SrLa5F17 [Cm] | r2SCAN | strontium electric field gradient (Vzz) 7.58 ×10²¹ V/m² | EFG asymmetry (Sr) 0.26 | magnitude of the Sr quadrupole coupling constant 55.9 MHz | highest ν_NQR(Sr) 9.26 MHz
Sr2MgGa4Al3 [P-4m2] | r2SCAN | strontium electric field gradient (Vzz) 2.07 ×10²¹ V/m² | EFG asymmetry (Sr) 0.76 | magnitude of the Sr quadrupole coupling constant 15.3 MHz | highest ν_NQR(Sr) 2.42 MHz | magnesium electric field gradient (Vzz) -0.95 ×10²¹ V/m² | EFG asymmetry (Mg) 0.00
La2Cd2SbPO2 [P4mm, no. 99] | r2SCAN | phosphorus electric field gradient (Vzz) 0.43 ×10²¹ V/m² | EFG asymmetry (P) 0.00 | oxygen electric field gradient (Vzz) 0.36 ×10²¹ V/m² | EFG asymmetry (O) 0.11 | magnitude of the O quadrupole coupling constant 0.225 MHz | highest ν_NQR(O) 0.067 MHz
RbNaSnF6 [Pbcn, no. 60] | r2SCAN | sodium electric field gradient (Vzz) 0.38 ×10²¹ V/m² | EFG asymmetry (Na) 0.33 | magnitude of the Na quadrupole coupling constant 0.967 MHz | highest ν_NQR(Na) 0.493 MHz | tin electric field gradient (Vzz) 2.86 ×10²¹ V/m² | EFG asymmetry (Sn) 0.33
Ca2SeAt2 [R-3m, no. 166] | r2SCAN+rVV10 | calcium electric field gradient (Vzz) 0.015 ×10²¹ V/m² | EFG asymmetry (Ca) 0.00 | magnitude of the Ca quadrupole coupling constant 0.015 MHz | highest ν_NQR(Ca) 0.003 MHz | selenium electric field gradient (Vzz) -3.18 ×10²¹ V/m² | EFG asymmetry (Se) 0.00
CaSbO(AsO4) [P2_12_12_1, no. 19] | r2SCAN | calcium electric field gradient (Vzz) -2.31 ×10²¹ V/m² | EFG asymmetry (Ca) 0.85 | magnitude of the Ca quadrupole coupling constant 2.27 MHz | highest ν_NQR(Ca) 0.450 MHz | antimony electric field gradient (Vzz) -54.4 ×10²¹ V/m² | EFG asymmetry (Sb) 0.24
Na3Sr2UO6 [C2/m, no. 12] | r2SCAN+U | strontium electric field gradient (Vzz) 6.76 ×10²¹ V/m² | EFG asymmetry (Sr) 0.24 | magnitude of the Sr quadrupole coupling constant 49.9 MHz | highest ν_NQR(Sr) 8.27 MHz
Li2MnIrO6 [C2, no. 5] | r2SCAN+U | manganese electric field gradient (Vzz) 0.78 ×10²¹ V/m² | EFG asymmetry (Mn) 0.08 | magnitude of the Mn quadrupole coupling constant 6.22 MHz | highest ν_NQR(Mn) 1.86 MHz
YNi4Pd [F-43m, no. 216] | r2SCAN | yttrium electric field gradient (Vzz) 0.00 ×10²¹ V/m² | nickel electric field gradient (Vzz) 0.86 ×10²¹ V/m² | EFG asymmetry (Ni) 0.00 | magnitude of the Ni quadrupole coupling constant 3.39 MHz | highest ν_NQR(Ni) 1.69 MHz | palladium electric field gradient (Vzz) 0.00 ×10²¹ V/m²
La5Au2Sn [I4/mcm] | r2SCAN | tin electric field gradient (Vzz) -5.94 ×10²¹ V/m² | EFG asymmetry (Sn) 0.00
LaPd15Bi4 [P4/mmm, no. 123] | r2SCAN | lanthanum electric field gradient (Vzz) 1.64 ×10²¹ V/m² | EFG asymmetry (La) 0.00 | magnitude of the La quadrupole coupling constant 8.18 MHz | highest ν_NQR(La) 1.75 MHz
Sc6BiAs2P3 [C2/m] | r2SCAN | bismuth electric field gradient (Vzz) 14.6 ×10²¹ V/m² | EFG asymmetry (Bi) 0.47 | magnitude of the Bi quadrupole coupling constant 149 MHz | highest ν_NQR(Bi) 24.3 MHz